Calculated properties

Q: What does r2SCAN give for skutterudite Ru4SrSb12?
A: The density is 7.92 g/cm³, the energy above competing phases is -17 meV/atom, the cohesive energy is 3.75 eV/atom and the states at Fermi level is 0.43 per eV per atom.

Task: estimate the HSE06 result for ilmenite NbLiO3.
Answer: calculated least direct gap 5.50 eV
In experiments on NbLiO3 (R3c), the smallest direct gap is 4.0 eV (single crystal, 298 K, direct transition).

Q: What does r2SCAN give for NiGdSb2 (P4/nmm, tetragonal)?
A: The calculated band gap is 0.0 eV.

Q: What does derived from HSE06, and from a hydrogen-like model (on r²SCAN's band mass), and from the study of a defect (r²SCAN, against HSE06's band edges) give for a H interstitial in pyrochlore Ta2Cd2O7?
A: The formation energy of H⁺ at hydrogen's donor level is 1.38 eV.

Q: What does r²SCAN+rVV10 give for VLaGe3 (P63/mmc, hexagonal)?
A: The elongation of the equilibrium shape is 1.01, the flatness of the equilibrium shape is 1, the mean surface energy of the equilibrium shape is 1.48 J/m², the formation energy of a 5 nm particle is -0.445 eV per atom and the sphericity of the equilibrium shape is 0.98.

Task: estimate the r²SCANh result for NiTaRb2Se4 (Fddd, orthorhombic).
Answer: calculated band gap 2.0 eV

Q: What does r2SCAN give for SrZnOSe (P63mc)?
A: The formation energy is -2.0 eV per atom.

Task: estimate the r2SCAN result for the (111) face of L21 InZrAu2.
Answer: work function 4.7 eV